DFT results

According to optB86b-vdW, Cl1 Lu1 O1 in #129 has a cell volume per atom of 15.9 Å³ per atom.